| Formula | Space group | Functional | Mean distance from K to its 4 nearest neighbours [Å] | Mean distance from Na to its 4 nearest neighbours [Å] |
|---|---|---|---|---|
| KNaHOCl | Pm | DFT-r2SCAN | 2.741 | 2.472 |